compound, case, method, "shortest C-Ir distance (adsorbate C, surface Ir) [Å]", C–O bond length in the adsorbate [Å]
"CO/IrSi(011) (b < a < c setting, Si-terminated) with 2.5 Cl/nm² preadsorbed", simulation cell of 1.57 nm² in the surface plane, rev-vdW-DF2, 1.99, 1.17